1. thermal atomic layer deposition of iridium on Ir(211) from alternating pulses of Ir(hfac)(CO)2 and H2, doses: 10 Pa for 2 s then 100 Pa for 10 s, with 5 s purges, hfac: hexafluoroacetylacetonate: a mean-field microkinetic model on rev-vdW-DF2 (worse than guessing on published processes) (remark: this model missed its lab check; every site acts as a step edge in the model; the precursor already loosens a ligand as it lands; the model has no sink for the precursor's carbon, so any that stays limits growth; self-limited growth; the cycles swing, perhaps falsely, and their mean is taken) net growth per cycle (GPC) of Ir at 200 °C 4.0 atoms/nm²